[RPBE] Σ3 (112)[11̄0] symmetric tilt CSL boundary in CsCl-type NiAl with Ni substituted by Sn, one segregated atom for every 0.80 nm² of boundary (remark: not checked against measurements): energy change on moving the solute from a substitutional site in bulk NiAl to the most stable segregation site = -0.67 eV